Computed values

- diamond cubic Si (Fd-3m), Ta on Si's site, charge -1, spin 1, about Td symmetry, nucleus: Si with 4 Si at 2.36 Å, 8.05 Å from the atom with the most spin, mean of 24 alike: r2SCAN on HSE06 geometries atomic spin population (Voronoi partitioning) 0.002 electrons
- cubic BAs, point defect H_i, neutral charge state, 1 unpaired electron, defect concentration 1 × 10²⁰ cm⁻³: PBEsol (partly with r2SCAN force constants) + T-matrix and Boltzmann transport (remark: the same calculation in r2SCAN missed its lab check; leaves out scattering by the defect's spin or reorientation; from a small supercell, whose images affect the defect strongly; rough, as an atom is too loosely held to be harmonic) average inverse relaxation time for phonon-defect scattering at 1.5 THz (force-constant change ΔK only) 0.27 ns⁻¹, average inverse relaxation time for phonon-defect scattering at 2 THz (force-constant change ΔK only) 1.0 ns⁻¹, average inverse relaxation time for phonon-defect scattering at 3 THz (force-constant change ΔK only) 12 ns⁻¹, average inverse relaxation time for phonon-defect scattering at 4 THz (force-constant change ΔK only) 86 ns⁻¹, average inverse relaxation time for phonon-defect scattering at 6 THz (force-constant change ΔK only) 32 ns⁻¹, average inverse relaxation time for phonon-defect scattering at 8 THz (force-constant change ΔK only) 24 ns⁻¹
- the reaction NH3* → NH2* + H* on Mo(110) precovered with 2.3 (Cp) per nm², 1.75 nm² cell: r2SCAN+rVV10//rev-vdW-DF2 (remark: the same calculation in rev-vdW-DF2 missed its lab check on clean surfaces' barriers; the clean surface's cell may differ in width) transition-state energy relative to that on the clean surface, both referenced to the gas phase 0.20 eV
- amorphous In-Ga-Zn-O (In:Ga:Zn = 2:1:1), Ga atom (bonded to 5 O; 2.85 Å from the defect) at interstitial H (charge -1; as H on metal; nearest metals Zn at 1.6 Å, Zn at 1.7 Å, In at 2.6 Å, Ga at 2.9 Å and Zn at 3.2 Å): LAK on r2SCAN geometries (remark: such values missed their lab check; a learned potential made the glass; usually not the lowest form at this charge; includes a lasting rearrangement of the glass) ⁷¹Ga QCC (C_Q) 23.6 MHz
- gas-phase reaction HF + Si(NH2)3 → H + SiF(NH2)3, second reactant: a molecular model of a K centre, which is a threefold Si with an unpaired electron; surface modeled: silicon nitride: transition-state theory with Eckart tunneling on PBE0-D3(BJ)//ωB97X-D3(BJ) (remark: not checked against measurements) log10 k_HPL at 100 °C (k in cm³/molecule/s) -18.5, log10 k_HPL at 200 °C (k in cm³/molecule/s) -17.4, log10 k_HPL at 300 °C (k in cm³/molecule/s) -16.7, log10 k_HPL at 400 °C (k in cm³/molecule/s) -16.1
- Si-C bond-breaking step in wet etching of low-k SiCOH (modeled by the SiF3-CH3 cluster) by aqueous HF2⁻, 1 further explicit water, etchant at 1 mol/L, associative path: ωB97M-V/C-PCM//B3LYP-D4 (remark: this method missed its lab check; B3LYP-D4 and ωB97M-V disagree, so the saddle may be misplaced; with so few waters the separated reactants lie too high, so the etchant seems too reactive) free energy of activation ΔG_act (25 °C, max. rise from reactants or any prior minimum) 129.0 kJ/mol, base-10 logarithm of the per-bond Eyring rate in s⁻¹ at 25 °C and an etchant concentration of 1 mol L⁻¹ -9.8
- the gas-phase dissociation CFBr2I⁻ → CFBr2 + I⁻: ωB97M-V//ωB97X-D3(BJ) (remark: not checked against measurements) energy of dissociation at 0 K 0.57 eV
- Br-adsorbed Al(110) (θ = 13.3 Br/nm², initially adsorbate-free surface), surface area of 0.90 nm² per cell: r2SCAN+rVV10 (remark: a rebuilt layer, which a real surface needn't reach) initial mean Bader charge on lifted surface Al with 4 bonds to added Br -0.07 e, average Bader charge after modification on lifted surface Al bonded to 4 added Br 2.37 e
- amorphous In2O3, O atom (bonded to 4 In; 3.58 Å from the defect) at an O vacancy (charge +2; the missing O was bonded to 4 In; nearest metals In at 2.0 Å, In at 2.4 Å, In at 2.5 Å, In at 2.7 Å and In at 3.2 Å): DFT-r2SCAN (remark: such values missed their lab check; a learned potential made the glass; includes a lasting rearrangement of the glass; the sign means little, as η is near 1) ¹⁷O quadrupole coupling constant (C_Q) -2.45 MHz, asymmetry ηQ of the quadrupole coupling tensor 0.98
- tetragonal PbTiO3 (P4mm), Zr on Pb's site, in the growth that favours it most, with chemical potentials relative to the elements of -5.86 eV for Zr and 0 eV for Pb: r2SCAN with HSE06 band edges (remark: not checked against measurements) formation energy (charge +2, Fermi level at VBM) -2.62 eV, formation energy (charge +1, Fermi level at VBM) 0.18 eV, defect formation enthalpy with the Fermi energy at midgap 0.44 eV
- α-cristobalite SiO2(101) slab with single (Q3) silanols at a coverage of 4.9 nm⁻², surface Si atom (bonded to 3 O, and to O of the adsorbate; 1.9 Å below the adsorbate-free surface's top heavy atom) beside reacted MeCHO (turned into C2H5O2 (with OH from the slab, on Si)), areal coverage of 0.61 per square nanometer: PBEsol ΔSCF on r2SCAN+rVV10 geometries (remark: its lab check passed, but had no case like this; other products may be lower) Si 2p3/2 core-electron binding energy (CEBE) from the adsorbate-free substrate's vacuum level on a scale anchored to one measured line 108.24 eV, XPS chemical shift of Si 2p3/2 from the substrate component -0.16 eV
- an intermediate of the gas-phase ligand exchange InCp + AlH3 → InH + AlH2Cp, singlet, with both the old and the new bonds: PW6B95-D3(BJ)//ωB97X-D3(BJ) (remark: not checked against measurements) ΔH_298 with respect to the isolated reactants -54.7 kJ/mol
- gas-phase reaction SiMe3(NHSiMe3) + H2O → SiMe3(OH) + SiMe3(NH2): CCSD(T)//PBE0-D3(BJ) (remark: not checked against measurements; the barrier from the reactants' complex may be much higher) enthalpy of activation at 298 K (one step, relative to separated reactants) 115.8 kJ/mol
- amorphous In-Ga-Zn-O (In:Ga:Zn = 3:2:1), O atom (bonded to 3 In and 1 Zn at 2.07 to 2.44 Å), pristine, quenched model 2: LAK on r2SCAN geometries (remark: such values missed their lab check; a learned potential made the glass) ¹⁷O quadrupole coupling constant (C_Q) 2.74 MHz
- fluorite-type CoSi2 (Fm-3m), Ag on Co's site next to a vacancy of Co, in the lowest form on its migration path: RPBE (remark: not checked against measurements) lowest principal elastic dipole moment (positive sign: defect expands the lattice) 4.9 eV, median of the three elastic dipole tensor eigenvalues (positive when the crystal tends to expand) 8.2 eV, largest eigenvalue of the defect force-dipole tensor (positive when the defect expands the lattice) 9.2 eV
- pristine W(100), one impact of a neutral 15 eV He atom, incident along the normal, on a line that passes 1.18 Å from W at the top and 1.37 Å from W 1.5 Å below the top, slab at 0 K: PBEsol on r2SCAN geometries (remark: not checked against measurements; one trajectory, not a mean) lasting energy change (of the relaxed slab holding the He and whatever left it, at rest, over the untouched slab and the free projectile) 5.23 eV
- α-Al2O3 (R-3c), Ga_Al-C_O pair, charge -2, C1 symmetry, atom: the defect's C, with 1 Ga and 4 Al as neighbours: DFT-r2SCAN (remark: the structure may be metastable in r2SCAN) single-atom spring constant k_max along the stiffest direction with all other atoms clamped 39.5 eV/Å², on-site force constant along the intermediate principal axis (all other atoms fixed) 31.0 eV/Å², on-site force constant along the softest direction (all other atoms fixed) 23.5 eV/Å²
- orthorhombic Pt3Ge2 (Cmcm), crystal structure from r2SCAN, cell edges a, c, b in order of increasing length: r2SCAN with spin–orbit coupling + Boltzmann transport with a constant mean free path (remark: not checked against measurements) orbital MR (B ⊥ I, Bλ = 100 T nm, three-axis average) 1.5 %, orbital MR (B ⊥ I, Bλ = 1000 T nm, three-axis average) 45 %, ordinary (orbital) longitudinal magnetoresistance averaged over three axes at a field–mean-free-path product of 100 T nm 0.83 %, ordinary (orbital) longitudinal magnetoresistance averaged over three axes at a field–mean-free-path product of 1000 T nm 21 %
- reaction CH* → C* + H* on Si/Ti-terminated C54-TiSi2(131) (axes a < b < c): harmonic transition-state theory on r2SCAN+rVV10//rev-vdW-DF2 (remark: the same calculation in rev-vdW-DF2 missed its lab check on barriers) lg(k_fwd/s⁻¹) at 200 °C -4.0, lg(k_fwd/s⁻¹) at 300 °C -1.0, lg(k_fwd/s⁻¹) at 400 °C 1.1
- ZrO2 in the tetragonal P42/nmc structure with Nd replacing 6.25% of the cations, charge-balanced by vacancies on 1.56% of the O sites, film constrained in plane to the (111) net of the polar phase, biaxially strained by 0%, own lowest-energy orientation, alloy modeled by one Zr30Nd2O63 SQS: r2SCAN+rVV10 (remark: not checked against measurements; the tetragonal cell is distorted, and is tetragonal only on average) pseudocubic lattice parameter, shortest axis 5.114 Å, intermediate axis length of the pseudocubic unit cell 5.141 Å, max(apc, bpc, cpc) 5.203 Å
- CCHCHCCHC* dissociation into CHCCHCHC* and C* on Rh(111): rev-vdW-DF2 (remark: this method missed its lab check) intrinsic activation energy of the surface step, from the adsorbed reactant 1.34 eV
- oxidation of the Ge–Si bond in the SiGe cluster model GeH2(OH)-SiH3 by H2O2 in aqueous solution, stepwise oxidative pathway, 1 M etchant, 3 added explicit waters: LC-ωPBE-D3(BJ)/SMD//B3LYP-D4 (remark: this method missed its lab check; the change with temperature is unreliable; ωB97M-V's barriers for Ge and SiGe are far above those from measured etch rates) base-10 logarithm of the per-bond Eyring rate in s⁻¹ at 80 °C and an etchant concentration of 1 mol L⁻¹ -7.1
- unsupported (100) nanosheet comprising 6 cationic layers of c-HfO2 (Fm-3m), both faces clean, not allowed to lower its symmetry: r2SCAN+rVV10 (remark: not checked against measurements; keeps its phase only while its symmetry is held) avg. cation Bader charge, cation layer no. 1 from surface, avg. of both faces 2.55 e, avg. cation Bader charge, cation layer no. 2 from surface, avg. of both faces 2.69 e, avg. cation Bader charge, cation layer no. 3 from surface, avg. of both faces 2.69 e
- gaseous MoF2⁺, quartet, cation of: molybdenum difluoride: r2SCAN-D4//ωB97X-D3(BJ) doublet–quartet electronic energy gap (ED − EQ) 0.29 eV
- anatase TiO2, point defect N_O, charge 0, spin 1/2, about C2v symmetry, nucleus: O with 3 Ti at 1.91 to 1.97 Å, 3.83 Å from the atom with the most spin, mean of 2 alike: DFT-HSE06 (remark: this charge is never the stable one) ¹⁷O HFC principal value Aii (lowest in magnitude) 1.46 MHz, principal component of A(¹⁷O) with the second-largest magnitude 1.73 MHz, ¹⁷O principal hyperfine coupling constant (largest in magnitude) 2.42 MHz, core-polarization contribution to the ¹⁷O isotropic hyperfine coupling constant -0.02 MHz
- amorphous In-Ga-Zn-O (In:Ga:Zn = 4:1:1), O atom (bonded to 4 In; 3.84 Å from the defect) at interstitial H (charge +1; as a hydroxyl; nearest metals Zn at 2.3 Å, In at 2.6 Å, Ga at 2.7 Å, In at 2.7 Å and In at 2.9 Å): LAK on r2SCAN geometries (remark: such values missed their lab check; a learned potential made the glass; includes a lasting rearrangement of the glass) ¹⁷O quadrupole coupling constant (C_Q) -1.09 MHz
- amorphous form of InGaZnO4, O atom (bonded to 1 Ga and 3 Zn; to 1 Ga and 2 Zn without the defect; 3.09 Å from the defect) at interstitial H (charge -1; as H on metal; nearest metals Zn at 1.6 Å, Ga at 1.7 Å, Zn at 3.0 Å, Zn at 3.2 Å and Ga at 3.3 Å): HSE06 on r2SCAN geometries (remark: such values missed their lab check; a learned potential made the glass; usually not the lowest form at this charge) ¹⁷O quadrupole coupling constant (C_Q) 3.57 MHz
- Ir (Fm-3m), free-standing 0.96 nm thick (100) film, 5 atomic layers, 300 K, current along [011], by projection on atomic spheres: DFT-r2SCAN G_layer/G_total (ballistic, layer 1 from the top) 22.0 %, G_layer/G_total (ballistic, layer 2 from the top) 18.9 %, G_layer/G_total (ballistic, layer 3 from the top) 18.1 %
- ZnO, V_Zn-N_O pair, charge -2, spin 1/2, about Cs symmetry, nucleus: O with 4 Zn at 1.95 to 1.99 Å, 3.26 Å from the atom with the most spin, mean of 2 alike: PBEsol on HSE06 geometries ¹⁷O isotropic hyperfine coupling constant 2.72 MHz, b(¹⁷O) in A∥ = a + 2b -0.17 MHz, nuclear quadrupole coupling constant of ¹⁷O 0.52 MHz, atomic spin population (Voronoi partitioning) -0.002 electrons
- borosilicate glass Si-O scission by HF2⁻ (aqueous, cluster model SiF3-OB(OH)2), associative attack at 1 molar etchant, with 3 more water molecules included explicitly: ωB97M-V/C-PCM//B3LYP-D4 (remark: this method missed its lab check; the change with temperature is unreliable) base-10 logarithm of the per-bond Eyring rate in s⁻¹ at 80 °C and an etchant concentration of 1 mol L⁻¹ 8.6
- amorphous ternary oxide containing indium and gallium in a mole ratio of 1 to 1, O atom (bonded to 2 In and 1 Ga; to 3 In and 1 Ga without the defect; 2.21 Å from the defect) at interstitial H (charge +1; as a hydroxyl; nearest metals In at 2.6 Å, In at 2.7 Å, In at 2.7 Å, In at 3.0 Å and Ga at 3.0 Å): DFT-r2SCAN (remark: such values missed their lab check; a learned potential made the glass; includes a lasting rearrangement of the glass) ¹⁷O quadrupole coupling constant (C_Q) 4.15 MHz, asymmetry ηQ of the quadrupole coupling tensor 0.68
- bare rutile SnO2(110), ordered monolayer of the thiol C12H26S (R-SH → RS* + H*, R = dodecyl, H* on a surface anion), 2.33 molecules per nm², 1 per cell: BEEF-vdW on rev-vdW-DF2 geometries (remark: not checked against measurements; sensitive to the slab's thickness) monolayer formation energy per molecule from the uncoated substrate and the vapor (negative values favorable) -2.32 eV